DFT results

With r2SCAN+U, we obtain for cubic Sr2NiZrO6 (Fm-3m) an energy of formation of -2.72 eV/atom.